Calculated properties

1. Zr2NiCu [P21/m], (001) surface, 5.9 Å film: vdW-DF3-opt1 E_vac − E_F 3.42 eV
2. 4H hexagonal Ag(112̄0) surface, 4.3 Å thick layer: DFT (LDA) E_vac − E_F 4.71 eV; vs observed: Ag (Fm-3m): work function 4.64 eV
3. Mg₄PdZn₂, slab cut parallel to the (0001) plane, about 7 Å thick, orientation given in the ordered crystal's axes, with indium in place of the outermost magnesium: DFT-PBEsol E_vac − E_F 4.49 eV
4. NbIrIn [P-62m], (10-10) surface, 20.0 Å film: r2SCAN+D3(BJ)+SOC E_vac − E_F 4.43 eV
5. RhZnSb(110) surface [F4̄3m, #216], 8.6 Å thick layer: MVS E_vac − E_F 4.64 eV
6. FeCoNi₃(001) surface [Cmcm, #63], 5.2 Å thick layer: DFT-r2SCAN E_vac − E_F 4.67 eV
7. Au₈Al(101) surface [I4/mmm, #139], 14.4 Å thick layer: DFT-PBEsol E_vac − E_F 5.05 eV
8. Mg₃PdIn(001) surface [C2/m, #12], 8.7 Å thick layer: DFT-r2SCAN E_vac − E_F 4.07 eV
9. Ag7Al [I4/mmm], (100) surface, 4.0 Å film: DFT (LDA) E_vac − E_F 4.63 eV
10. MoNi₂, slab cut parallel to the (001) plane, thickness ≈ 11 Å: DFT-PBEsol E_vac − E_F 4.36 eV
11. Pd₂AuCu₂(001) surface [C2/m, #12], 12.9 Å thick layer: DFT-HSE06 E_vac − E_F 4.54 eV
12. V₂Rh₃(110) surface [Immm, #71], 6.5 Å thick layer: DFT-PBEsol E_vac − E_F 4.92 eV
13. La₅NS₄(100) surface [I4/mmm, #139], 8.1 Å thick layer: r2SCAN+SOC E_vac − E_F 2.63 eV
14. Mo₃Ag(010) surface [Cmmm, #65], 6.5 Å thick layer: DFT-PBEsol E_vac − E_F 4.68 eV
15. ordered Ba₀.₅Sr₀.₂₅Ca₀.₂₅(110) surface [P4mm, #99], 10.1 Å thick layer: DFT-r2SCAN E_vac − E_F 2.46 eV
16. Ni8Sn2Sb [Immm], (001) surface, 5.5 Å film: N12 E_vac − E_F 4.22 eV
17. Ti6Al2O [P-3m1], (10-10) surface, 9.9 Å film: DFT-r2SCAN E_vac − E_F 4.10 eV
18. Ta [Im-3m], (001) surface, 14.8 Å film: SCAN+rVV10 E_vac − E_F 3.87 eV; vs observed: work function 4.15 eV (single crystal, (001) face)
19. Sr [Im-3m], (111) surface, 10.8 Å film: DFT-PBEsol E_vac − E_F 2.42 eV; vs observed: Sr (phase not stated): work function 2.59 eV (polycrystal, not well substantiated, thermionic)
20. TiAuAl(110) surface [F4̄3m, #216], 12.8 Å thick layer: DFT (LDA) E_vac − E_F 3.93 eV
21. Ni₂BiS [Pmma, #51], isolated sheet, 1-layer: vdW-DF2 E_vac − E_F 4.50 eV
22. Ta₅NbMo₆(001) surface [Immm, #71], 13.5 Å thick layer: DFT-PBEsol E_vac − E_F 4.70 eV
23. Co₃Pt₃Ni₂(100) surface [Immm, #71], 5.4 Å thick layer: DFT-PBEsol E_vac − E_F 5.10 eV
24. Co₂Ni₂InSb(112̄0) surface [P6̄m2, #187], 6.4 Å thick layer: DFT-r2SCAN (remark: not the ground state) E_vac − E_F 4.62 eV
25. TiVInC(112̄0) surface [P6₃mc, #186], 6.1 Å thick layer: DFT-PBEsol E_vac − E_F 3.71 eV
26. YMn₂Si₂(100) surface [I4/mmm, #139], 3.8 Å thick layer: vdW-DF-C09 E_vac − E_F 4.09 eV
27. Ru4Ir4Ni [I4/mmm], (001) surface, 3.8 Å film: DFT-r2SCAN E_vac − E_F 5.24 eV
28. NbV₆Mo₂, slab cut parallel to the (001) plane, about 9 Å thick, orientation given in the ordered crystal's axes, with chromium in place of the outermost vanadium: DFT-r2SCAN E_vac − E_F 3.96 eV
29. Y₃Au₅(101̄0) surface [P6̄2m, #189], 6.3 Å thick layer: DFT-HSE06 E_vac − E_F 3.52 eV
30. HfPdSb [Pnma], (010) surface, 6.5 Å film: BLYP E_vac − E_F 3.70 eV
31. Sn₂Te₂Se, point defect Br_Se in a sheet, 1 out of 7: r2SCAN+rVV10 E_vac − E_F 4.95 eV
32. Sr2Ag [I4/mcm], (101) surface, 7.9 Å film: r2SCAN+SOC E_vac − E_F 2.54 eV